When LuNi₄P₂ (space group P4₂/mnm) is calculated with DFT-PBE (remark: doubtful: it includes the strain energy of another functional's geometry), the formation energy from the elements is -0.8 eV/atom.